Computed values

[scalar-relativistic ωB97M-V] isolated neutral C–Pt diatomic system, lowest-energy state found, with respect to the isolated atoms (remark: not checked against measurements; lacks spin-orbit coupling, which matters here): interaction energy at a separation of 0.8 Å = 126.5 eV, interaction energy at a separation of 0.9 Å = 69.89 eV, interaction energy at a separation of 1 Å = 37.44 eV, interaction energy at a separation of 1.1 Å = 18.43 eV, interaction energy at a separation of 1.2 Å = 7.166 eV, interaction energy at a separation of 1.3 Å = 0.571 eV